DFT results

| crystal | symmetry | system | method | result | experiment |
|---|---|---|---|---|---|
| Sc2Ir3Ga9 | Cmcm, #63 | - | r²SCAN | magnetization M 0.00 μB/atom | - |
| CuGa5Se8 | P-42m | temperature: 300, mass of: Ga, mass: 114.8 | Boltzmann equation in r2SCAN, with Ga's mass set to 114.8 | r2SCAN Boltzmann-transport lattice thermal conductivity κ_lat at 300 K, averaged over x, y and z, with the mass of one element artificially changed 6.53 W m-1 K-1; lattice thermal conductivity along the most conductive direction at 300 K (BTE, r2SCAN, atomic mass of one element changed) 7.49 W m-1 K-1; κ_lat along the lowest-conductivity axis (T = 300 K, BTE, r²SCAN, mass of one atomic species changed) 4.62 W m-1 K-1; ratio of κ_ph along the most conductive direction to that along the least conductive at 300 K with one element assigned a different mass (Boltzmann transport, r²SCAN meta-GGA) 1.62; isotopically pure average lattice thermal conductivity at 300 K (r2SCAN, BTE, one element's mass changed) 6.69 W m-1 K-1; average phonon linewidth-to-frequency ratio at 300 K from the r2SCAN Boltzmann transport equation with the mass of one element modified 0.80 % | - |
| CeIrSi3 | I4mm, #107 | - | r²SCAN | largest local moment 0.82 μ_B; magnetic polarization J 0.00 T; abs(P(E_F)) 0.00 %; ferromagnetic stabilization energy relative to the lowest competing magnetic order -8 meV per magnetic atom | - |
| Y3PdO (041) surface | Cmcm, #63 | - | r²SCAN | electron work function 3.15 eV | - |
| P | P63/mmc, #194 | - | r2SCAN+D4 | density ρ 2.10 g/cm³; E_compound − E_competing phases 81 meV atom⁻¹ | P (white, I-43m): density = 1.823 g/cm³ (298 K) |
| LiHg2GaS4 | I-42m, #121 | - | r²SCAN | calculated energy gap 1.39 eV | - |
| YBiO4 | P21/c, #14 | - | r2SCANh, of the electrons alone, at long wavelengths | birefringence 0.103; refractive index 2.202 | - |
| cristobalite-type GeO2 | P41212, #92 | - | r²SCAN | B_0 20 GPa | GeO2 (argutite, P42/mnm): bulk modulus = 258 GPa (isothermal) |
| Bi2TiO5 | Cmc21, #36 | - | Boltzmann equation in r2SCAN | off-diagonal share of the lattice thermal conductivity at 300 K from r2SCAN Boltzmann transport 35.58 %; max-to-min anisotropy ratio of the phonon thermal conductivity at 300 K from r²SCAN BTE calculations 1.39; lowest directional κ_L at 300 K (r2SCAN, phonon BTE) 1.12 W m-1 K-1; mean fractional phonon linewidth at T = 300 K from r²SCAN Boltzmann transport calculations 6.10 %; κ_l,avg at T = 300 K (r²SCAN) 1.33 W m-1 K-1 | - |
| CaFe2Si2 | I4/mmm, #139 | - | revTPSS | largest local moment 1.07 μ_B; magnetic polarization J 0.32 T; abs(P(E_F)) 53 %; ferromagnetic stabilization energy relative to the lowest competing magnetic order 11 meV per magnetic atom | - |
| Ti3O3N2 | Cmcm, #63 | - | HSE06+D3 | calculated minimum direct band gap 2.91 eV; density ρ 4.13 g/cm³; E_compound − E_competing phases 56 meV atom⁻¹ | - |
| AgGaSeS | I212121 | - | HSE | magnetization M 0.00 μB/atom | - |